Zr5In3B (P63/mcm) / DFT-PBEsol / density: 7.49 g/cm³ / states at Fermi level: 0.65 per eV per atom
CsSnF3 (R3m) / r²SCAN+rVV10 / density: 4.69 g/cm³ / energy above competing phases: 68 meV/atom / cohesive energy: 4.08 eV/atom
half-Heusler ScNiBi / DFT-r2SCAN / density: 8.67 g/cm³ / energy above competing phases: -142 meV/atom / cohesive energy: 4.36 eV/atom
monoclinic ThBC (C2/m, no. 12) / DFT-r2SCAN / density: 9.25 g/cm³ / energy above competing phases: 6 meV/atom / cohesive energy: 7.16 eV/atom / states at Fermi level: 0.35 per eV per atom [expt.: ThBC (P4122): density 9.47 g/cm³ (from unit cell)]
Mg5As3H (R3m) / r²SCAN+rVV10 / density: 2.48 g/cm³ / cohesive energy: 2.75 eV/atom
monoclinic CsKFe<sub>2</sub>Se<sub>4</sub> (C2, no. 5) / DFT-r2SCAN / density: 4.01 g/cm³ / energy above competing phases: 11 meV/atom / cohesive energy: 3.57 eV/atom
RbLi₄Br₅ (C2) / DFT-r2SCAN / density: 2.96 g/cm³ / cohesive energy: 3.12 eV/atom
triclinic NbW<sub>3</sub>O<sub>8</sub> (P1, no. 1) / DFT-r2SCAN / density: 9.49 g/cm³ / energy above competing phases: 37 meV/atom / cohesive energy: 6.67 eV/atom / states at Fermi level: 0.25 per eV per atom
FeNbO4 (C2/m) / r²SCAN+U / density: 5.28 g/cm³
L10 NiZn (P4/mmm) / DFT-PBE / density: 8.53 g/cm³ / energy above competing phases: -80 meV/atom / cohesive energy: 3.18 eV/atom / states at Fermi level: 0.30 per eV per atom
rhombohedral Fe<sub>6</sub>AuGa (R-3m, no. 166) / DFT-r2SCAN / density: 9.63 g/cm³ / energy above competing phases: 94 meV/atom / cohesive energy: 4.25 eV/atom / states at Fermi level: 0.69 per eV per atom
monoclinic Li<sub>6</sub>Mn<sub>5</sub>O<sub>12</sub> (C2/m, no. 12) / r²SCAN+U / density: 3.85 g/cm³